Computed values

1. Nb2O5 in non-crystalline form, one Ne atom, lowest-energy site in one cell, centered 2.89 Å from the nearest atom of the pristine glass, shortest contact Ne–O 2.91 Å: PBE0-D3(BJ) on r2SCAN+rVV10 geometries (remark: not checked against measurements; a learned potential made the glass) insertion energy (from the gas phase, negative when bound) -0.08 eV